Computed values

Task: estimate the HSE06 hybrid DFT result for the C–S complex (C_N–S_N) in cubic BN (space group F-43m, No. 216) (charge +1, spin 1/2, about Cs symmetry, nucleus: S with 4 B at 1.79 to 1.81 Å, part of the defect, 2.5 Å from the atom with the most spin) (remark: the isotropic part lacks core polarization).
Answer: principal ³³S hyperfine value (smallest in size) 16.2 MHz, principal ³³S hyperfine value (middle in size) 17.4 MHz and principal ³³S hyperfine value (largest in size) 54.9 MHz

Task: estimate the HSE06 hybrid DFT result for the Ge–S complex (Ge_Si–S_Si) in c-Si (charge +1, spin 1/2, about C3v symmetry, nucleus: S with 3 Si at 2.34 Å, part of the defect, 2.87 Å from the atom with the most spin) (remark: the isotropic part lacks core polarization).
Answer: principal ³³S hyperfine value (smallest in size) 193 MHz, principal ³³S hyperfine value (middle in size) 193 MHz and principal ³³S hyperfine value (largest in size) 194 MHz